compound & space group & case & method & remark & result \\
\hline
Cr4NiGaS8 & F-43m & - & MACE-MPA-0 (machine-learned potential) & - & frequency of the lowest Γ-point optical mode (negative values denote imaginary frequencies) 104.1 1/cm \\
ordered Ga₀.₈₇₅Al₀.₁₂₅S & #156 & - & r²SCAN+D3(BJ) & - & average electron effective mass 0.67 m₀ \\
C₆H₁₁AuCl₂S₃ & #19 & ε_[001] = +2%, uniaxial & BEEF-vdW & - & directional harmonic mean hole mass ⟨1/mh*⟩⁻¹ 5.044 m₀ \\
Ag₃POSe₃ & #8 & - & r2SCAN & - & theoretical Eg (direct) 1.128 eV \\
LiCu₂F₆ & #150 & - & r2SCAN & - & formation energy -2.0 eV per atom \\
chromium gallium carbide MAX phase & #194 & ε_[0001] = +2%, uniaxial & r2SCAN & - & ⟨ε⊥⟩ -0.563 % \\
PbMn₂F₆ & #162 & ↑↓↑↓ spin stacking of (11-20) planes & HSE06 & - & net magnetic moment μ 0.0 μB/atom \\
RbVN₂ & #227 & - & HSE06 & - & unit-cell parameter a 8.211 Å; crystal density 3.945 g cm⁻³; average distance from each atom to its closest neighbor 2.184 Å \\
CuAuNiSn2 & P3m1 & - & LDA & - & incompressibility 128 GPa \\
TlRbLi₂Te₂ & #99 & at the lattice parameters of CsRbLi₂Te₂ & PBEsol & - & average distance from each atom to its closest neighbor 3.047 Å; mean bond length between the Tl site and its 14 nearest neighbours 3.849 Å \\
TiMnV₄Mo₂ & #59 & - & r2SCAN & - & theoretical bandgap 0.0 eV \\
zinc cyanamide & #166 & - & LDA & doubtful & average electron effective mass 0.67 m₀ \\